Simulation summary

We ran harmonic transition-state theory on r2SCAN+rVV10//rev-vdW-DF2 on the surface reaction SiH(ads) → H(ads) + Si(ads) on Mo(111) (remark: the same calculation in rev-vdW-DF2 missed its lab check on barriers) and found that its lg(k_fwd/s⁻¹) at 200 °C is 11.8, its lg(k_fwd/s⁻¹) at 300 °C is 12.1, its lg(k_fwd/s⁻¹) at 400 °C is 12.2 and its log10 of the reverse reaction rate per site in s⁻¹ at unit coverages and 300 °C is 7.4.

When the reaction Ru(EtCp)(dmpd)* → Ru(EtCp)* + dmpd* on Ru(10-15) precovered with 11.8 H per nm² (1.69 nm² cell, dmpd: 2,4-dimethylpentadienyl) is calculated with harmonic transition-state theory on r2SCAN+rVV10//rev-vdW-DF2 (remark: the same calculation in rev-vdW-DF2 missed its lab check on clean surfaces' barriers; may be too fast, as any rise to the separated fragments isn't counted), the lg(k_fwd/s⁻¹) at 200 °C is 8.6, the lg(k_fwd/s⁻¹) at 300 °C is 9.4, the lg(k_fwd/s⁻¹) at 400 °C is 10.0 and the decadic logarithm of the reactive sticking coefficient at 300 °C in the absence of blocking by the layer is 0.0.